DFT results

Crystal	System	Theory	Remark	Result
gaseous GeCl3(SMe)	-	PBE0-D3(BJ)	-	dipole moment 2.48 D; E_HOMO -7.78 eV; theoretical HOMO-LUMO separation 5.72 eV; ZPE correction to the electronic energy 114.8 kJ/mol; standard molar entropy S°_m(298 K) 412 J/(mol K); harmonic wavenumber of the strongest infrared band 449 cm-1
amorphous ternary oxide containing indium and zinc in a mole ratio of 1 to 1	O atom (bonded to 3 In and 1 Zn; 2.63 Å from the defect) at an O vacancy holding two H (charge +2; as one H on metal and a hydroxyl; the missing O was bonded to 4 In; nearest metals In at 1.9 Å, In at 2.2 Å, In at 2.3 Å, In at 2.3 Å and Zn at 3.5 Å)	r2SCAN	not checked against measurements; a learned potential made the glass; without the cell's charged background, about 0.2 eV higher per unit of positive charge; with the core hole its sign may differ	initial-state O 1s core-level binding energy shift relative to the O average in the defect-free film 0.30 eV; initial-state ΔBE(O 1s) vs. the same atom without the defect 0.35 eV